Simulation summary

a shorted capacitor of tetragonal (P4mm) BaTiO3 (001) on SrO-ended SrRuO3(001) and under Al(001), 17 cation planes thick, ending in TiO2, cubic perovskite SrRuO3 and fcc Al strained to fit the film, abrupt single-domain model, polarized away from the top interface, planes counted from the interface that the polarization points away from
functional: r²SCAN+rVV10
remark: not checked against measurements; an electrode reconstructed
average cation Bader charge in cation layer 1: 2.04 e
average cation Bader charge in cation layer 2: 1.57 e
average cation Bader charge in cation layer 3: 2.25 e
average cation Bader charge in cation layer 4: 1.56 e
average cation Bader charge in cation layer 5: 2.27 e
average cation Bader charge in cation layer 6: 1.56 e

zero-bias MIM junction of FE Hf0.5Zr0.5O2(001) (Pca2_1) with Mo(110) on both sides, 8 cation planes thick, ordered alloy, bcc Mo strained to fit the film, single domain, polarization counted from cubic fluorite, with Ge in place of all the outermost cations at its top interface, polarized away from the top interface, planes counted from the interface that the polarization points away from
functional: r²SCAN+rVV10
remark: not checked against measurements; an interface reacted; the film became distorted at an interface
average cation Bader charge in cation layer 1: 1.55 e
average cation Bader charge in cation layer 2: 2.68 e
average cation Bader charge in cation layer 3: 2.67 e
average cation Bader charge in cation layer 4: 2.67 e
average cation Bader charge in cation layer 5: 2.67 e
average cation Bader charge in cation layer 6: 2.67 e